Computed values

Cu₂HgSiS₄ in I-42m, at 8 GPa by OFR2 => electron band mass 0.18 m0